Calculated properties

GeAs4 (R-3m), (0001) surface by r2SCAN+rVV10 -> workfunction 4.95 eV
tetragonal intermetallic CaLa₃In₂(103) surface (P4/mmm, #123) by DFT (PBEsol) -> workfunction 3.32 eV
orthorhombic niobium silicide (Nb₆Si₅) (Ibam, #72), (001) facet by DFT (r2SCAN) -> workfunction 3.56 eV
ScRh2Ga9 (I4/m), (114) surface by DFT (r2SCAN) -> workfunction 4.20 eV
rhombohedral thulium bismuth oxide (Tm₆BiO₁₂) (R3̄, #148), (213̄1) facet by DFT (r2SCAN) -> workfunction 5.96 eV
tetragonal AgCu₄CdSn₂Te₄Se₄(101) surface (P4̄2m, #111) by DFT (PBEsol) -> workfunction 4.96 eV
Sc2Hf3BP3 (P63/mcm), (11-22) surface by DFT (PBEsol) -> workfunction 3.52 eV
tetragonal titanium molybdenum nitride (TiMo₃N) (P4/nmm, #129), (001) facet by DFT (r2SCAN) -> workfunction 3.75 eV
orthorhombic cobalt nickel platinum silicide (CoNiPtSi₆) (Imm2, #44), (110) facet, spin-paired calculation by DFT (r2SCAN) -> workfunction 4.88 eV
monoclinic molybdenum rhenium silicide (MoReSi₂) (P2₁, #4), (102̄) facet by DFT (r2SCAN) -> workfunction 4.47 eV
cubic intermetallic PdCu₆Zn(110) surface (Fm3̄m, #225) by DFT (r2SCAN) -> workfunction 4.56 eV
orthorhombic scandium tantalum boride (Sc₅Ta₂B₁₃) (Cmcm, #63), (151) facet by DFT (r2SCAN) -> workfunction 3.85 eV
WRe (P4/nmm), (212) surface by DFT (PBEsol) -> workfunction 4.63 eV
Zr5Te4 (I4/m), (110) surface by DFT (r2SCAN) -> workfunction 3.57 eV
orthorhombic calcium scandium oxide (Ca₃Sc₄O₈) (Cmcm, #63), (130) facet by DFT (r2SCAN) -> workfunction 2.67 eV
cubic intermetallic NiBe₃(110) surface (Pm3̄m, #221), spin-paired calculation by DFT (r2SCAN) -> workfunction 4.85 eV
TaFe2Ru9Ga2Al4 (P-1), (010) surface by DFT (r2SCAN) -> workfunction 4.29 eV
rhombohedral tantalum nitride (Ta₃N) (R3̄c, #167), (022̄1) facet by DFT (r2SCAN) -> workfunction 3.95 eV
ThMnB4 (Pbam), (010) surface by DFT (r2SCAN) -> workfunction 3.79 eV
hexagonal niobium tungsten aluminum carbide (Nb₂W₂AlC₃) (P6₃/mmc, #194), (101̄2) facet by DFT (r2SCAN) -> workfunction 3.93 eV
tetragonal strontium titanium nitride (Sr₄Ti₄N₇) (P4̄2m, #111), (001) facet by DFT (r2SCAN) -> workfunction 1.84 eV
cubic tantalum antimonide (Ta₃Sb) (Pm3̄n, #223), (100) facet by DFT (r2SCAN) -> workfunction 3.85 eV
tetragonal intermetallic Pt₃Zn₂Ga(103) surface (P4/mmm, #123) by r2SCAN+rVV10 -> workfunction 5.02 eV
Zr5Al3C (P63/mcm), (10-10) surface by DFT (r2SCAN) -> workfunction 4.59 eV
tetragonal tungsten technetium silicide (WTc₄Si₃) (I4/mcm, #140), (112) facet by DFT (r2SCAN) -> workfunction 4.64 eV
hexagonal silver titanium sulfide (AgTiS₂) (P6₃/mmc, #194), (101̄0) facet by DFT (PBEsol) -> workfunction 4.89 eV
orthorhombic intermetallic WPt(011) surface (Pmma, #51) by DFT (r2SCAN) -> workfunction 4.91 eV
orthorhombic iron cobalt boride (Fe₅CoB₂) (Amm2, #38), (110) facet by DFT (r2SCAN) -> workfunction 4.97 eV
La4Ge3 (I-43d), (100) surface by DFT (r2SCAN) -> workfunction 1.99 eV
tetragonal vanadium technetium silicide (VTc₄Si₃) (I4/mcm, #140), (101) facet by DFT (r2SCAN) -> workfunction 4.69 eV
trigonal Nb₉Ge₂Sb(123̄2) surface (P3̄c1, #165) by DFT (r2SCAN) -> workfunction 3.79 eV
orthorhombic intermetallic GdMnNi₂Cu₂(201) surface (Cmmm, #65) by DFT (r2SCAN) -> workfunction 3.73 eV